DFT results

We ran r²SCAN on an Y3Au2Zn3(010) slab [#63] (film thickness 10.3 Å) and found that its surface energy per unit area is 1.03 J/m2.
We ran MS-PBEl on the (100) surface of Ti8Ta [I4/mmm] (8.7 Å film) (remark: doubtful: it includes the strain energy of another functional's geometry) and found that its surface energy per unit area is 1.96 J/m2.
We ran DFT-LDA on a CaPdAgSi2(100) slab [#119] (film thickness 6.3 Å) (remark: doubtful: it includes the strain energy of another functional's geometry) and found that its surface energy per unit area is 1.44 J/m2.
We ran rev-vdW-DF2 on a CaMgPt2Al(100) slab [#119] (film thickness 8.2 Å) (remark: doubtful: it includes the strain energy of another functional's geometry) and found that its surface energy per unit area is 1.22 J/m2.
When a Hf2CrSi2(100) slab [#127] (film thickness 6.4 Å) is calculated with GGA-PBEsol, the surface energy per unit area is 2.67 J/m2.
We ran r2SCAN+D3(BJ) on an Al2CS(110) slab [#122] (film thickness 7.1 Å) (remark: doubtful: it includes the strain energy of another functional's geometry) and found that its surface energy per unit area is 1.79 J/m2.
We ran DFT-LDA on a CaMgP(100) slab [#139] (film thickness 6.1 Å) and found that its surface energy per unit area is 1.15 J/m2.
We ran GGA-PBEsol on a La2NiPtO6(010) slab [#14] (film thickness 11.3 Å) and found that its surface energy per unit area is 1.22 J/m2.
We ran GGA-PBEsol on a Nb2V3Mo2(10-11) slab [#166] (film thickness 3.7 Å) and found that its surface energy per unit area is 2.89 J/m2.
We ran PET-OMAD-S (machine-learned potential) on a Zr2Al3(110) slab [#83] (film thickness 9.4 Å) and found that its surface energy per unit area is 2.17 J/m2.
We ran vdW-DF-C09 on a Cr2Rh3Zn(101) slab [#123] (film thickness 11.3 Å) (remark: doubtful: it includes the strain energy of another functional's geometry) and found that its surface energy per unit area is 2.56 J/m2.
When a Rh5Cu(010) slab [#12] (film thickness 7.5 Å) is calculated with BEEF-vdW (remark: doubtful: it includes the strain energy of another functional's geometry), the surface energy per unit area is 2.16 J/m2.